Simulation summary

When Mn2AuC (R-3m, rhombohedral) is calculated with PBEsol, the elastic modulus C13 is 131.9 GPa, the elastic modulus C33 is 303.7 GPa, the elastic modulus C44 is 72.22 GPa, the largest atomic spin magnetic moment is 2.221 Bohr magnetons and the ν (Hill average) is 0.327.

When a Pd_Au center in ZrAuCu (P-6m2, hexagonal) (doped with 16.7% palladium) is calculated with r2SCAN, the lattice parameter along the a axis is 4.457 Å, the lattice constant c is 2.938 Å, the average of the 11 shortest interatomic distances from the doping site is 2.832 Å and the relative change in volume per atom is -0.569 %.

We ran rev-vdW-DF2 on a Te_P center (site 4 of 6) in RuP3 (P-1, triclinic) (1 in every 36 substituted) (remark: doubtful: it includes the strain energy of another functional's geometry) and found that its energy of substitution is 2.91 eV.

We ran LDA on the (100) facet of ordered In0.5Al0.5S (I4/mcm, tetragonal) (3.9 Å slab) and found that its ionisation energy is 5.52 eV.

When the (110) facet of Mg2PdBi (P4/mmm, tetragonal) (9.3 Å slab) is calculated with r2SCAN, the vacuum work function is 4.04 eV.

When a Hf_La center (16-fold site) in La3Ir7Pt2 (C2/m, monoclinic) (1 in every 9 substituted) is calculated with HSE12s, the D(E) averaged from about 0.4 eV below to about 0.4 eV above EF is 0.552 states/eV per atom.

When the (100) surface of CaRhGa3 (I4mm) (10.5 Å film) is calculated with HSE06, the calculated E_gap is 0.00 eV.

When BaCu2P4 (Fddd, orthorhombic) is calculated with HSE06, the D(E) averaged from about 0.4 eV below to about 0.4 eV above EF is 0.059 states/eV per atom.

When B1 ZrC is calculated with rMS-RPBEl, the D(E) averaged from about 0.4 eV below to about 0.4 eV above EF is 0.148 states/eV per atom.

We ran WC on O substituting for C in Y2MnAuC (P4/mmm) (1 in 6) and found that its D(E) averaged from about 0.4 eV below to about 0.4 eV above EF is 0.643 states/eV per atom, its total magnetic moment per cell is 0.001 Bohr magnetons and its largest atomic spin magnetic moment is 3.112 Bohr magnetons.

We ran PBEsol on a (100) film of HfMn2P2 (about 8 Å thick (on the ordered crystal's own axes), with Re for the outermost Mn) and found that its vacuum work function is 4.68 eV.

When the (110) facet of AgIn4 (I4/m, tetragonal) (14.6 Å slab) is calculated with PBEsol (remark: doubtful: the k-mesh, or the interpolation on it, may be too coarse), the D(E) averaged from about 0.2 eV below to about 0.2 eV above EF is 0.464 states/eV per atom.

We ran r2SCAN+rVV10 on the (11-20) facet of LaZnSi (P63/mmc, hexagonal) (8.3 Å slab) and found that its vacuum work function is 3.54 eV.

We ran HSE06 on Pb3ZnSTe2Se (Pm) (remark: doubtful) and found that its hole effective mass (harmonic mean over directions) is 0.463 mₑ.

When γ-TiAl (P4/mmm) is calculated with vdW-DF-cx, the D(E) averaged from about 0.4 eV below to about 0.4 eV above EF is 0.892 states/eV per atom.

We ran PBEsol on a neutral V_Zn center (next to 2 Ga and 1 Zn) in Ba3Zn4Ga2 (C2/m, monoclinic) (27-atom simulation cell, with respect to the elemental phases) and found that its E_f is 0.78 eV.

When V substituting for Nb in TaNb2MoCo8 (P-4m2) (1 in 4) is calculated with PBEsol, the D(E) averaged from about 0.4 eV below to about 0.4 eV above EF is 1.539 states/eV per atom, the spin polarization near the Fermi level is -5.13 % and the largest atomic spin magnetic moment is 0.274 Bohr magnetons.

When a neutral V_Ge center (site 2 of 2) in ZrGe5N8 (I-4, tetragonal) (28-atom simulation cell, with respect to the elemental phases) is calculated with PET-OMat-S (machine-learned potential) (remark: doubtful: the cell, or its vacuum, may be too small for this result), the E_f is 5.89 eV.

When Ca4MgS5 (Immm) is calculated with PBEsol (remark: doubtful), the CBM effective mass is 0.41 mₑ.

When a neutral V_Rb center in Rb2ZnPo2 (Ibam, orthorhombic) (30-atom simulation cell, with respect to the elemental phases) is calculated with LDA (remark: doubtful: it includes the strain energy of another functional's geometry), the E_f is 2.72 eV.

We ran PBEsol on Ni6Ga8Al (R-3, rhombohedral) (remark: without LO-TO splitting) and found that its ω_max(Γ) is 362 cm⁻¹.

We ran r2SCAN on a neutral As-on-P antisite (site 5 of 6) in Ga2Al2P3As (P1) (32-atom cell, from the pure elements) and found that its E_f is 0.22 eV.

When a (110) surface slab of WRu2Si (film thickness ~8 Å, plane indexed on the ordered lattice, Ni replacing the outermost Ru atoms) is calculated with HISS, the calculated E_gap is 0.00 eV.

When a neutral V_As center (site 3 of 5) in ordered Ga0.25Al0.75As0.625Sb0.375 (Cm, monoclinic) (supercell of 32 atoms) is calculated with r2SCAN+D4, the calculated energy gap between occupied and unoccupied states is 0.000 eV.